DFT results

- hexagonal KAu₄In₆ (P6̄m2), relaxed using the r2SCAN functional: HSE06 + Boltzmann transport with a constant mean free path (remark: the same calculation in r2SCAN missed its lab check) normal Hall coefficient at 295 K (low field along a, negative for n-type conduction) 1.89 ×10⁻¹⁰ m³/C, ordinary Hall coefficient R0 in the low-field limit (T = 295 K, H ∥ c, negative for electrons) 9.71 ×10⁻¹⁰ m³/C, ordinary ⟨RH⟩ (295 K, B → 0, orientation average) 4.50 ×10⁻¹⁰ m³/C
- hexagonal Lu₃Ni₈Al (P6₃/mmc), relaxed using the r2SCAN functional: r²SCAN + spin-orbit coupling + Boltzmann transport with a constant mean free path (remark: the same calculation in r2SCAN missed its lab check) normal Hall coefficient at 295 K (low field along a, negative for n-type conduction) -0.940 ×10⁻¹⁰ m³/C, ordinary Hall coefficient R0 in the low-field limit (T = 295 K, H ∥ c, negative for electrons) 12.8 ×10⁻¹⁰ m³/C, ordinary ⟨RH⟩ (295 K, B → 0, orientation average) 3.63 ×10⁻¹⁰ m³/C
- hexagonal YZnAl (P6₃/mmc), relaxed using the r2SCAN functional: r²SCAN + Boltzmann transport with a constant relaxation time (remark: this method missed its lab check on Hall coefficients for a constant mean free path) normal Hall coefficient at 295 K (low field along a, negative for n-type conduction) 0.997 ×10⁻¹⁰ m³/C, ordinary Hall coefficient R0 in the low-field limit (T = 295 K, H ∥ c, negative for electrons) 3.08 ×10⁻¹⁰ m³/C, ordinary ⟨RH⟩ (295 K, B → 0, orientation average) 1.69 ×10⁻¹⁰ m³/C
- B32 NaTl, relaxed using the r2SCAN functional: r²SCAN + Boltzmann transport with a constant relaxation time (remark: this method missed its lab check on Hall coefficients for a constant mean free path; the lattice has imaginary phonons at 295 K in one or more functionals) ordinary Hall coefficient for ωcτ ≪ 1 at 295 K (RH < 0 for electrons) -3.21 ×10⁻¹⁰ m³/C
- orthorhombic LaNi₂AsN (Cmcm), r²SCAN meta-GGA geometry, axes labelled b, c, a from longest to shortest: r²SCAN + Boltzmann transport with a constant relaxation time (remark: this method missed its lab check on Hall coefficients for a constant mean free path; a component's sign depends on the scattering that is assumed) normal Hall coefficient at 295 K (low field along a, negative for n-type conduction) -0.039 ×10⁻¹⁰ m³/C, ordinary Hall effect (OHE) coefficient in a weak b-axis magnetic field at 295 K (negative for electrons) 0.704 ×10⁻¹⁰ m³/C, ordinary Hall coefficient R0 in the low-field limit (T = 295 K, H ∥ c, negative for electrons) -2.48 ×10⁻¹⁰ m³/C, ordinary ⟨RH⟩ (295 K, B → 0, orientation average) -0.604 ×10⁻¹⁰ m³/C
- LaPd2Sb2 (P4/nmm), r2SCAN structure: r²SCAN + spin-orbit coupling + Boltzmann transport with a constant mean free path (remark: the same calculation in r2SCAN missed its lab check) normal Hall coefficient at 295 K (low field along a, negative for n-type conduction) 4.17 ×10⁻¹⁰ m³/C, ordinary Hall coefficient R0 in the low-field limit (T = 295 K, H ∥ c, negative for electrons) -0.800 ×10⁻¹⁰ m³/C, ordinary ⟨RH⟩ (295 K, B → 0, orientation average) 2.52 ×10⁻¹⁰ m³/C
- cubic Li₃Tl (Fm3̄m), relaxed using the r2SCAN functional: r²SCAN + spin-orbit coupling + Boltzmann transport with a constant relaxation time (remark: the same calculation in r2SCAN missed its lab check on Hall coefficients for a constant mean free path) ordinary Hall coefficient for ωcτ ≪ 1 at 295 K (RH < 0 for electrons) 0.870 ×10⁻¹⁰ m³/C
- Au3In (Pmmn), r2SCAN structure, axes a < c < b: HSE06 + Boltzmann transport with a constant relaxation time (remark: the same calculation in r2SCAN missed its lab check on Hall coefficients for a constant mean free path; the mean Hall coefficient's sign depends on the scattering that is assumed) normal Hall coefficient at 295 K (low field along a, negative for n-type conduction) -0.075 ×10⁻¹⁰ m³/C, ordinary Hall effect (OHE) coefficient in a weak b-axis magnetic field at 295 K (negative for electrons) 0.012 ×10⁻¹⁰ m³/C, ordinary Hall coefficient R0 in the low-field limit (T = 295 K, H ∥ c, negative for electrons) 0.218 ×10⁻¹⁰ m³/C, ordinary ⟨RH⟩ (295 K, B → 0, orientation average) 0.051 ×10⁻¹⁰ m³/C
- orthorhombic CaMgPb (Pnma), r2SCAN-optimized geometry with lattice parameters b < a < c: r²SCAN + Boltzmann transport with a constant mean free path (remark: this method missed its lab check; its Fermi surface is small, so slight doping could change this greatly; the bands' parts of the mean Hall coefficient nearly cancel, so unequal scattering could change even its sign) normal Hall coefficient at 295 K (low field along a, negative for n-type conduction) -687 ×10⁻¹⁰ m³/C, ordinary Hall effect (OHE) coefficient in a weak b-axis magnetic field at 295 K (negative for electrons) 425 ×10⁻¹⁰ m³/C, ordinary Hall coefficient R0 in the low-field limit (T = 295 K, H ∥ c, negative for electrons) 312 ×10⁻¹⁰ m³/C, ordinary ⟨RH⟩ (295 K, B → 0, orientation average) 16.8 ×10⁻¹⁰ m³/C
- Li2CdPb (F-43m), r2SCAN structure: r²SCAN + spin-orbit coupling + Boltzmann transport with a constant relaxation time (remark: the same calculation in r2SCAN missed its lab check on Hall coefficients for a constant mean free path; the lattice has imaginary phonons at 295 K in one or more functionals) ordinary Hall coefficient for ωcτ ≪ 1 at 295 K (RH < 0 for electrons) -45.7 ×10⁻¹⁰ m³/C
- orthorhombic Lu₃Ir₃Ga₈ (Immm), r2SCAN-optimized geometry with lattice parameters a < b < c: r²SCAN + Boltzmann transport with a constant relaxation time (remark: this method missed its lab check on Hall coefficients for a constant mean free path; the mean Hall coefficient's sign depends on the scattering that is assumed; so anisotropic that a polycrystal's value can lie far from the mean) normal Hall coefficient at 295 K (low field along a, negative for n-type conduction) -7.43 ×10⁻¹⁰ m³/C, ordinary Hall effect (OHE) coefficient in a weak b-axis magnetic field at 295 K (negative for electrons) -2.06 ×10⁻¹⁰ m³/C, ordinary Hall coefficient R0 in the low-field limit (T = 295 K, H ∥ c, negative for electrons) -0.502 ×10⁻¹⁰ m³/C, ordinary ⟨RH⟩ (295 K, B → 0, orientation average) -3.33 ×10⁻¹⁰ m³/C
- rhombohedral SrNi₁₂B₆ (R3̄m), relaxed using the r2SCAN functional: LAK + Boltzmann transport with a constant mean free path (remark: the same calculation in r2SCAN missed its lab check) normal Hall coefficient at 295 K (low field along a, negative for n-type conduction) -1.36 ×10⁻¹⁰ m³/C, ordinary Hall coefficient R0 in the low-field limit (T = 295 K, H ∥ c, negative for electrons) -0.435 ×10⁻¹⁰ m³/C, ordinary ⟨RH⟩ (295 K, B → 0, orientation average) -1.05 ×10⁻¹⁰ m³/C
- tetragonal Ta₅Ni₄P₄ (I4/m), relaxed using the r2SCAN functional: r²SCAN + spin-orbit coupling + Boltzmann transport with a constant mean free path (remark: the same calculation in r2SCAN missed its lab check) normal Hall coefficient at 295 K (low field along a, negative for n-type conduction) 3.13 ×10⁻¹⁰ m³/C, ordinary Hall coefficient R0 in the low-field limit (T = 295 K, H ∥ c, negative for electrons) 0.307 ×10⁻¹⁰ m³/C, ordinary ⟨RH⟩ (295 K, B → 0, orientation average) 2.19 ×10⁻¹⁰ m³/C
- hexagonal TaReSi (P6̄2m), relaxed using the r2SCAN functional: PBEsol + Boltzmann transport with a constant relaxation time (remark: the same calculation in r2SCAN missed its lab check on Hall coefficients for a constant mean free path; the mean Hall coefficient's sign depends on the scattering that is assumed; may not be converged) normal Hall coefficient at 295 K (low field along a, negative for n-type conduction) -1.31 ×10⁻¹⁰ m³/C, ordinary Hall coefficient R0 in the low-field limit (T = 295 K, H ∥ c, negative for electrons) -1.74 ×10⁻¹⁰ m³/C, ordinary ⟨RH⟩ (295 K, B → 0, orientation average) -1.45 ×10⁻¹⁰ m³/C
- hexagonal InNbS₂ (P6̄m2), relaxed using the r2SCAN functional: LAK + Boltzmann transport with a constant mean free path (remark: the same calculation in r2SCAN missed its lab check) normal Hall coefficient at 295 K (low field along a, negative for n-type conduction) 1.16 ×10⁻¹⁰ m³/C, ordinary Hall coefficient R0 in the low-field limit (T = 295 K, H ∥ c, negative for electrons) 2.58 ×10⁻¹⁰ m³/C, ordinary ⟨RH⟩ (295 K, B → 0, orientation average) 1.63 ×10⁻¹⁰ m³/C
- tetragonal LaIrGe (I4₁md), relaxed using the r2SCAN functional: PBEsol + Boltzmann transport with a constant relaxation time (remark: the same calculation in r2SCAN missed its lab check on Hall coefficients for a constant mean free path) normal Hall coefficient at 295 K (low field along a, negative for n-type conduction) 5.32 ×10⁻¹⁰ m³/C, ordinary Hall coefficient R0 in the low-field limit (T = 295 K, H ∥ c, negative for electrons) -3.22 ×10⁻¹⁰ m³/C, ordinary ⟨RH⟩ (295 K, B → 0, orientation average) 2.47 ×10⁻¹⁰ m³/C
- BaCu8P4 (I4/m), r2SCAN structure: r²SCAN + spin-orbit coupling + Boltzmann transport with a constant mean free path (remark: the same calculation in r2SCAN missed its lab check; so anisotropic that a polycrystal's value can lie far from the mean) normal Hall coefficient at 295 K (low field along a, negative for n-type conduction) 3.69 ×10⁻¹⁰ m³/C, ordinary Hall coefficient R0 in the low-field limit (T = 295 K, H ∥ c, negative for electrons) 3.77 ×10⁻¹⁰ m³/C, ordinary ⟨RH⟩ (295 K, B → 0, orientation average) 3.72 ×10⁻¹⁰ m³/C
- hexagonal LaNi₄B (P6/mmm), relaxed using the r2SCAN functional: r²SCAN + spin-orbit coupling + Boltzmann transport with a constant relaxation time (remark: the same calculation in r2SCAN missed its lab check on Hall coefficients for a constant mean free path; so anisotropic that a polycrystal's value can lie far from the mean) normal Hall coefficient at 295 K (low field along a, negative for n-type conduction) 2.37 ×10⁻¹⁰ m³/C, ordinary Hall coefficient R0 in the low-field limit (T = 295 K, H ∥ c, negative for electrons) 7.70 ×10⁻¹⁰ m³/C, ordinary ⟨RH⟩ (295 K, B → 0, orientation average) 4.15 ×10⁻¹⁰ m³/C
- SrGaSn (P63/mmc), r2SCAN structure: r²SCAN + Boltzmann transport with a constant relaxation time (remark: this method missed its lab check on Hall coefficients for a constant mean free path; so anisotropic that a polycrystal's value can lie far from the mean) normal Hall coefficient at 295 K (low field along a, negative for n-type conduction) -6.93 ×10⁻¹⁰ m³/C, ordinary Hall coefficient R0 in the low-field limit (T = 295 K, H ∥ c, negative for electrons) -0.310 ×10⁻¹⁰ m³/C, ordinary ⟨RH⟩ (295 K, B → 0, orientation average) -4.72 ×10⁻¹⁰ m³/C
- LaCuPb (P63/mmc), r2SCAN structure: r²SCAN + Boltzmann transport with a constant mean free path (remark: this method missed its lab check; the mean Hall coefficient's sign depends on the scattering that is assumed; the bands' parts of the mean Hall coefficient nearly cancel, so unequal scattering could change even its sign; so anisotropic that a polycrystal's value can lie far from the mean) normal Hall coefficient at 295 K (low field along a, negative for n-type conduction) -7.42 ×10⁻¹⁰ m³/C, ordinary Hall coefficient R0 in the low-field limit (T = 295 K, H ∥ c, negative for electrons) -0.863 ×10⁻¹⁰ m³/C, ordinary ⟨RH⟩ (295 K, B → 0, orientation average) -5.24 ×10⁻¹⁰ m³/C
- La2Pd2Pb (P4/mbm), r2SCAN structure: r²SCAN + spin-orbit coupling + Boltzmann transport with a constant mean free path (remark: the same calculation in r2SCAN missed its lab check; the mean Hall coefficient's sign depends on the scattering that is assumed) normal Hall coefficient at 295 K (low field along a, negative for n-type conduction) 1.04 ×10⁻¹⁰ m³/C, ordinary Hall coefficient R0 in the low-field limit (T = 295 K, H ∥ c, negative for electrons) -1.23 ×10⁻¹⁰ m³/C, ordinary ⟨RH⟩ (295 K, B → 0, orientation average) 0.282 ×10⁻¹⁰ m³/C
- tetragonal Hf₂Ga (I4/mcm), relaxed using the r2SCAN functional: HSE06 + Boltzmann transport with a constant mean free path (remark: the same calculation in r2SCAN missed its lab check) normal Hall coefficient at 295 K (low field along a, negative for n-type conduction) 0.626 ×10⁻¹⁰ m³/C, ordinary Hall coefficient R0 in the low-field limit (T = 295 K, H ∥ c, negative for electrons) 7.06 ×10⁻¹⁰ m³/C, ordinary ⟨RH⟩ (295 K, B → 0, orientation average) 2.77 ×10⁻¹⁰ m³/C
- cubic KBi₂ (Fd3̄m), relaxed using the r2SCAN functional: LAK + Boltzmann transport with a constant relaxation time (remark: the same calculation in r2SCAN missed its lab check on Hall coefficients for a constant mean free path; without dispersion, so weakly bound layers or chains may lie too far apart) ordinary Hall coefficient for ωcτ ≪ 1 at 295 K (RH < 0 for electrons) -0.826 ×10⁻¹⁰ m³/C
- tetragonal Nb₅Si₃ (I4/mcm), relaxed using the r2SCAN functional: r²SCAN + spin-orbit coupling + Boltzmann transport with a constant mean free path (remark: the same calculation in r2SCAN missed its lab check) normal Hall coefficient at 295 K (low field along a, negative for n-type conduction) -4.60 ×10⁻¹⁰ m³/C, ordinary Hall coefficient R0 in the low-field limit (T = 295 K, H ∥ c, negative for electrons) -6.04 ×10⁻¹⁰ m³/C, ordinary ⟨RH⟩ (295 K, B → 0, orientation average) -5.08 ×10⁻¹⁰ m³/C
- B2 LuMg, relaxed using the r2SCAN functional: HSE06 + Boltzmann transport with a constant relaxation time (remark: the same calculation in r2SCAN missed its lab check on Hall coefficients for a constant mean free path; the mean Hall coefficient's sign depends on the scattering that is assumed) ordinary Hall coefficient for ωcτ ≪ 1 at 295 K (RH < 0 for electrons) -0.721 ×10⁻¹⁰ m³/C
- Li4Ba3Bi4 (Immm), r2SCAN structure, axes a < b < c: r²SCAN + Boltzmann transport with a constant relaxation time (remark: this method missed its lab check on Hall coefficients for a constant mean free path; without dispersion, so weakly bound layers or chains may lie too far apart; so anisotropic that a polycrystal's value can lie far from the mean) normal Hall coefficient at 295 K (low field along a, negative for n-type conduction) 31.4 ×10⁻¹⁰ m³/C, ordinary Hall effect (OHE) coefficient in a weak b-axis magnetic field at 295 K (negative for electrons) 184 ×10⁻¹⁰ m³/C, ordinary Hall coefficient R0 in the low-field limit (T = 295 K, H ∥ c, negative for electrons) 17.2 ×10⁻¹⁰ m³/C, ordinary ⟨RH⟩ (295 K, B → 0, orientation average) 77.6 ×10⁻¹⁰ m³/C
- C14 YOs2 (P63/mmc), r2SCAN structure: LAK + Boltzmann transport with a constant relaxation time (remark: the same calculation in r2SCAN missed its lab check on Hall coefficients for a constant mean free path; a component's sign depends on the scattering that is assumed) normal Hall coefficient at 295 K (low field along a, negative for n-type conduction) 2.21 ×10⁻¹⁰ m³/C, ordinary Hall coefficient R0 in the low-field limit (T = 295 K, H ∥ c, negative for electrons) -0.661 ×10⁻¹⁰ m³/C, ordinary ⟨RH⟩ (295 K, B → 0, orientation average) 1.25 ×10⁻¹⁰ m³/C
- mitrofanovite Pt₃Te₄, relaxed using the r2SCAN functional: r²SCAN + spin-orbit coupling + Boltzmann transport with a constant mean free path (remark: the same calculation in r2SCAN missed its lab check; without dispersion, so weakly bound layers or chains may lie too far apart; so anisotropic that a polycrystal's value can lie far from the mean) normal Hall coefficient at 295 K (low field along a, negative for n-type conduction) 4.08 ×10⁻¹⁰ m³/C, ordinary Hall coefficient R0 in the low-field limit (T = 295 K, H ∥ c, negative for electrons) 4.54 ×10⁻¹⁰ m³/C, ordinary ⟨RH⟩ (295 K, B → 0, orientation average) 4.24 ×10⁻¹⁰ m³/C
- cubic Ni₂ZrAl (Fm3̄m): RPBE + Boltzmann transport with electron-phonon scattering (remark: the same calculation in r2SCAN missed its lab check on Hall coefficients for a constant mean free path; the lattice has imaginary phonons at 295 K in one or more functionals; may not be converged) ordinary Hall coefficient for ωcτ ≪ 1 at 295 K (RH < 0 for electrons) 0.037 ×10⁻¹⁰ m³/C
- hexagonal ZrNiGa (P6̄2m), relaxed using the r2SCAN functional: LAK + Boltzmann transport with a constant mean free path (remark: the same calculation in r2SCAN missed its lab check; so anisotropic that a polycrystal's value can lie far from the mean; numerically unsure, as it hardly conducts in one direction) normal Hall coefficient at 295 K (low field along a, negative for n-type conduction) -0.202 ×10⁻¹⁰ m³/C, ordinary Hall coefficient R0 in the low-field limit (T = 295 K, H ∥ c, negative for electrons) 34.3 ×10⁻¹⁰ m³/C, ordinary ⟨RH⟩ (295 K, B → 0, orientation average) 11.3 ×10⁻¹⁰ m³/C
- cubic perovskite BaNbO3 (Pm-3m), r2SCAN structure: r²SCAN + Boltzmann transport with a constant relaxation time (remark: this method missed its lab check on Hall coefficients for a constant mean free path) ordinary Hall coefficient for ωcτ ≪ 1 at 295 K (RH < 0 for electrons) -3.19 ×10⁻¹⁰ m³/C
- orthorhombic Hf₂Ni₃Si₄ (Cmce), r²SCAN meta-GGA geometry, axes labelled b, c, a from longest to shortest: PBEsol + Boltzmann transport with a constant relaxation time (remark: the same calculation in r2SCAN missed its lab check on Hall coefficients for a constant mean free path; a component's sign depends on the scattering that is assumed; so anisotropic that a polycrystal's value can lie far from the mean) normal Hall coefficient at 295 K (low field along a, negative for n-type conduction) 13.2 ×10⁻¹⁰ m³/C, ordinary Hall effect (OHE) coefficient in a weak b-axis magnetic field at 295 K (negative for electrons) 2.46 ×10⁻¹⁰ m³/C, ordinary Hall coefficient R0 in the low-field limit (T = 295 K, H ∥ c, negative for electrons) 1.67 ×10⁻¹⁰ m³/C, ordinary ⟨RH⟩ (295 K, B → 0, orientation average) 5.78 ×10⁻¹⁰ m³/C